c-boron phosphide, Cuᵢ defect, in the q = +1 charge state by HSE06 hybrid DFT => on-site force constant of Cu (in any direction) 9.8 eV/Å²
β-Si3N4(0001) with 6.0 NH2 and 6.0 NH per nm², reaction N-H* + N-Si(SiCl3)Cl2* → (N)2Si(SiCl3)Cl* + HCl (later ligand exchange; following N-H* + Si2Cl6 → N-Si(SiCl3)Cl2* + HCl; the grafted Si is bonded to one NH of the surface; SiCl3 = trichlorosilyl), 1.50 nm² cell by RPBE//r2SCAN+rVV10 (remark: r2SCAN+rVV10 missed its lab check on barriers; may be largely strain; other bonds change too; the saddle may be that of another motion) => reverse barrier (from the adsorbed products) 0.54 eV, overall barrier (largest rise from any state to a later one, desorption included) 1.55 eV
polar orthorhombic (Pca21) ZrO₂ with Sn on 12.5% of the cation sites, σ = 0, one Zr₂₈Sn₄O₆₄ SQS supercell, coherent polarization reversal with polar/spacer layer exchange by r2SCAN meta-GGA (remark: not checked against measurements; another path to the same state is lower) => switching barrier 32.7 meV per formula unit
Ge-H bond scission by HF in Ge(GeH₃)₂(OH)-H (a Ge model cluster) in water, direct mechanism with no adduct intermediate, 3 additional explicit waters, etchant concentration 1 mol/L by ωB97M-V/SMD//B3LYP-D4 (remark: this method missed its lab check) => Gibbs energy of the reactant complex relative to the separated reactants (25 °C) 19.0 kJ/mol, Gibbs energy of the transition state relative to the separated reactants (Ge-F forms, Ge-H breaks and H transfer, 25 °C) 125.9 kJ/mol, Gibbs energy of the product complex relative to the separated reactants (25 °C) -10.8 kJ/mol
pristine RuAl (110) facet, Si atom (bonded to 2 H, and to 2 Ru of the surface) of intact adsorbed SiH2, θ = 1.00 nm⁻² by PBEsol ΔSCF on r2SCAN+rVV10 geometries (remark: its lab check passed, but had no case like this; at best metastable, as a reacted form is lower) => core-level Si 2p3/2 binding energy (from the Fermi level, calibrated to one measured line) 98.82 eV
AlPtLu (space group No. 62), r2SCAN cell and atomic positions, with c > a > b by HSE06 hybrid DFT => product ρλ of resistivity and mean free path (constant mean free path, along a) 16.7 ×10⁻¹⁶ Ω m², product ρλ of resistivity and mean free path (constant mean free path, along b) 16.2 ×10⁻¹⁶ Ω m², product ρλ of resistivity and mean free path (constant mean free path, along c) 25.8 ×10⁻¹⁶ Ω m², product ρλ of resistivity and mean free path (constant mean free path, from the conductivity's mean over directions) 18.7 ×10⁻¹⁶ Ω m²
SiF adsorbed on Ru(0001) by rev-vdW-DF2 (remark: this method missed its lab check) => formation energy (against HF(g), SiH4(g) and H2(g)) -2.90 eV
zinc-blende aluminum arsenide (space group No. 216), Oᵢ defect, atoms exchanged with reservoirs of the pure elements by HSE06 hybrid DFT (remark: a lower state may be missing; not checked against measurements) => formation energy with Fermi level in mid gap -1.42 eV, most stable charge with Fermi level in mid gap 0.00 e, formation energy with Fermi level at valence band top (charge 0) -1.42 eV, formation energy with Fermi level at valence band top (charge -2) 0.79 eV
α-alumina (space group No. 167), Cd_Al defect, total magnetic moment 1 μB for q = 0 and 0 μB for q = -1 by r2SCAN meta-GGA (remark: such values missed their lab check) => emission width at 0 K (electron capture at charge 0) 0.57 eV
Ni5Al3 (space group Cmmm), Ni vacancy, the 2a Ni site, with the a axis shorter than b by RPBE + dilute-defect thermodynamics (remark: not checked against measurements) => effective formation energy at low temperature (stoichiometric crystal) 1.29 eV
Si-H-terminated α-cristobalite SiO₂(101) (4.9 groups/nm²), reaction MoOCl4 → MoOCl4* (with its Mo=O added across a bond of the surface's Si, which opens), 1.63 nm² periodic slab, gas held at 10 Pa by transition-state theory on ωB97M-V//r2SCAN+rVV10 (remark: r2SCAN+rVV10 missed its lab check on sticking probabilities; the product can fall back, so it assumes a further step that takes 1 s; with estimated vibrations) => log10 of the net rate per site in s⁻¹, ignoring competing reactions (150 °C) -24.2, log10 of the net rate per site in s⁻¹, ignoring competing reactions (250 °C) -22.2, log10 of the net rate per site in s⁻¹, ignoring competing reactions (350 °C) -20.9, log10 of the net rate per site in s⁻¹, ignoring competing reactions (450 °C) -19.9
hydroxylated (1̄11) surface of monoclinic ZrO₂, with 4.5 bridging OH groups per nm², reaction [C2H5O]* + Hf(NMe2)4 → NMe2* + [C2H5O]Hf(NMe2)3 (Hf(NMe2)4 = tetrakis(dimethylamido)hafnium) at a full inhibitor layer of ethanol (bound by EtOH + OH* → C2H5O* + H2O; 4.5 per nm²), 1.33 nm² periodic slab, gas held at 10 Pa by transition-state theory on r2SCAN+rVV10 (remark: not checked against measurements; from a constrained structure, not a true saddle; other bonds change too; with estimated vibrations) => log10 of the reverse rate constant in s⁻¹ (250 °C) 7.6
unsupported (100) thin film of I41/amd anatase TiO₂ with a thickness of 8 metal-atom layers, bare slab, in-plane cell relaxed, areas from the unrelaxed cell by one-shot HSE06 on r2SCAN+rVV10 orbitals and geometries (remark: this method missed its lab check; the k-mesh can miss a band edge) => ionisation energy (from the bulk band edge, mean of both faces) 8.06 eV
pristine molybdenum (110) substrate, surface Mo atom (bonded to 10 Mo, and to 2 C of the adsorbate; level with the adsorbate-free surface's top heavy atom) beside intact adsorbed hexafluorobutadiene, θ = 0.89 nm⁻² by r2SCAN+rVV10 (remark: at best metastable, as a reacted form is lower) => shortest bond length Mo-Mo 2.66 Å, longest bond length Mo-Mo 3.18 Å, shortest bond length Mo-C (to the adsorbate) 2.13 Å, longest bond length Mo-C (to the adsorbate) 2.31 Å
MoCl2 adsorbed on Mo/Si-terminated tetragonal MoSi2(110) by rev-vdW-DF2 => net Bader charge on the adsorbate -0.69 e, work function change on adsorption (one adsorbate per 1.25 nm²) 0.09 eV, highest harmonic wavenumber of the adsorbate 335 cm-1
2H-WS2 (space group P63/mmc), Cl on S's site, 2H polytype, at the measured lattice, charge +1, atom: S with 3 W at 2.40 Å, 3.2 Å from the defect by r2SCAN ΔSCF (remark: such values missed their lab check, which had only other elements) => core-level S 2p binding-energy shift (relative to the perfect crystal) 0.54 eV, initial-state part of the S 2p shift (relative to the perfect crystal) 0.53 eV, final-state (screening) part of the S 2p shift (relative to the perfect crystal) 0.01 eV
gas-phase dissociation SbH2(SMe)⁻ → SbH(SMe) + H⁻ by ωB97M-V//ωB97X-D3(BJ) (remark: not checked against measurements) => dissociation energy at 0 K 2.18 eV
Pt_4 cluster adsorbed on a freestanding MoS₂ monolayer with a top-side S vacancy concentration of 1/16, most stable structure located, not reacted with the substrate by rev-vdW-DF2 (remark: the same calculation in r2SCAN+rVV10 missed its lab check) => energy per atom relative to the bulk metal 1.34 eV
second intermediate in the aqueous cleavage of the Si-O bond of Si(OH)3-OB(OH)3⁻ (a cluster model of borosilicate glass) by HF with H3O⁺, 3 further explicit waters, etchant at 1 mol/L, its parts already together, associative path; at this point: adduct by ωB97M-V/SMD//B3LYP-D4 => Si-O Wiberg bond order (bond to the leaving group) 0.73, intrinsic atomic orbital charge on the central Si 1.92 e, intrinsic atomic orbital charge on the leaving O -0.90 e, Si-F Wiberg bond order (new bond) 0.49
wurtzite AlN, (0001) film at 0% biaxial strain, uniform polarization reversal through the layered hexagonal structure by RPA@r2SCAN on r2SCAN+rVV10 geometries (remark: not checked against measurements) => switching barrier 435.8 meV per formula unit
4H-silicon carbide, nearest-neighbor Ti_Si–Si_C pair, 4H polytype, -1 charge state, Cs symmetry close to C_3v by RPBE at r2SCAN's lattice => mean distance from Si to 3 Si neighbours (for the defect's Si) 2.179 Å
TaCl₅ + SiH(CH₃)₃ → TaHCl₄ + SiCl(CH₃)₃ (gas-phase ligand exchange) by PW6B95-D3(BJ)//ωB97X-D3(BJ) (remark: not checked against measurements) => reaction enthalpy at 298 K 10.1 kJ/mol
4H-SiC (P63mc) with P on 2.08% of the Si sites (1.0×10²¹ cm⁻³), periodic array of neutral dopants, site beside 4 C (quasi-cubic), at the undoped r2SCAN lattice, site symmetry 3m, no spin-orbit coupling by TASK on r2SCAN geometries (remark: not checked against measurements; another form is close in energy, and other methods may prefer it) => dopant scattering potential for electrons (rms matrix element times cell volume, between states 1.18 Å⁻¹ apart and 0.00 eV from the band edge) 21 eV Å³
amorphous InGaZnO4 of low density (5.53 g/cm³), O atom (bonded to 2 Ga and 1 Zn; to 1 In, 2 Ga and 1 Zn without the defect; 2.00 Å from the defect) at interstitial H (charge +1; as a hydroxyl; nearest metals In at 2.6 Å, In at 2.6 Å, In at 2.7 Å, Ga at 2.8 Å and Ga at 2.8 Å) by HSE06 on r2SCAN geometries (remark: such values missed their lab check; a learned potential made the glass; includes a lasting rearrangement of the glass) => quadrupole coupling C_Q of ¹⁷O 4.16 MHz
calcium- and hafnium-codoped wurtzite AlN, with 8.33% and 8.33% of cation sites occupied, respectively, (0001) layer biaxially strained by +3%, one Al₄₀Ca₄Hf₄N₄₈ quasirandom cell, no configurational averaging by DFT (PBEsol) (remark: not checked against measurements) => static permittivity perpendicular to c (at fixed strain) 9.85, static permittivity along c (at fixed strain) 13.12
bare Cu(111), tetrakis(dimethylamido)hafnium adsorbed on a full inhibitor layer of 2,2,6,6-tetramethyl-3,5-heptanedione (enol) (bound by Hthd → C11H19O2* + ½ H2; 1.3 per nm²), 1.48 nm² cell by transition-state theory on rev-vdW-DF2//r2SCAN+rVV10 (remark: not checked against measurements; the inhibitors move aside, over an unknown barrier; with estimated vibrations) => Arrhenius activation energy of molecular desorption (250 °C) 0.71 eV, log10 of the rate constant of molecular desorption in s⁻¹ (150 °C) 10.6, log10 of the rate constant of molecular desorption in s⁻¹ (250 °C) 12.2
SiMe3(NHSiMe3) adsorbed on fluorinated monoclinic HfO2(-111), with 18.3 F per nm², not dissociated, surface concentration 0.76E14 cm-2 by RPBE-D3//r2SCAN+rVV10 (remark: not checked against measurements; the surface is metastable, as it has a lower form; a bond of the surface opens) => adsorption energy (negative if bound) -0.66 eV
wurtzite gallium nitride (space group No. 186), nearest-neighbor P_N–O_N pair, charge +1, atom: P with 4 Ga at 2.20 to 2.21 Å, part of the defect by r2SCAN meta-GGA => Bader charge of P (ground state) -1.03 e
wurtzite GaN with Mg on 8.33% of the cation sites and Nb on 4.17% of the cation sites, stress-free, one quasi-random Ga42Mg4Nb2N48 cell, uniform polarization reversal through the layered hexagonal structure by r2SCAN+rVV10 => mean travel of the anions relative to the cations 1.267 Å, effective charge of an anion over its travel -2.97 e
hydrogen interstitial (H_i) in amorphous In-Ga oxide with In:Ga = 1:5 by HISS (remark: a learned potential made the glass; not checked against measurements; some of its traps are shallow in r2SCAN, and may ionise in a larger cell) => standard deviation over sites of the energy as a hydroxyl beside two trapped electrons less that as a hydride (charge -1) 0.36 eV
atomic Br adsorbed on clean Si(100)-p(2×2) with buckled dimers, θ = 0.85 nm⁻² by r2SCAN+rVV10 => deformation energy of the surface 0.44 eV, interaction energy of the deformed adsorbate and surface -3.99 eV, nonlocal dispersion term of the adsorption energy -0.12 eV, zero-point energy change on adsorption 0.02 eV, highest harmonic wavenumber of the adsorbate 431 cm-1
hexagonal La2O3 (space group P-3m1), interstitial H, charge 0, spin 1/2, about D3d symmetry, nucleus: La with 7 O at 2.35 to 2.75 Å, 4.81 Å from the atom with the most spin, mean of 6 alike by DD-PBE0 on HSE06 geometries (remark: this charge is never the stable one; the isotropic part lacks core polarization) => isotropic ¹³⁹La hyperfine coupling a 21.7 MHz, axial ¹³⁹La hyperfine coupling b (A∥ = a + 2b) 3.42 MHz